Simulation summary

compound & space group & system & method & remark & result \\
\hline
tetragonal PtPb$_2$ & I4/mcm, No. 140 & (100) slab, 7.0 Å thick layer & SOGGA & doubtful: it includes the strain energy of another functional's geometry & surface energy 0.52 J/m² \\
orthorhombic Pd$_2$AuCu$_4$ & Cmcm, No. 63 & - & DFT-PBEsol & doubtful: it relaxed to a cell whose proportions differ from the given one's by over 8% & density of states within about 0.4 eV of the Fermi level 0.339 states/eV per atom; energy of mixing from Au3Cu4 and Pd3Cu4 in the I4/mmm structure -28.88 meV/atom \\
triclinic Sn$_4$Ge$_3$ & P1, No. 1 & neutral Ge vacancy (site 5 of 6), germanium-rich, 28 atoms/cell & DFT-HSE06 & doubtful: it includes the strain energy of another functional's geometry & formation energy 1.75 eV \\
triclinic MnIr$_2$Ni$_6$ & P$\bar{1}$, No. 2 & (001) slab, 21.6 Å thick layer & DFT-r2SCAN & not the ground state & calculated band gap 0.00 eV \\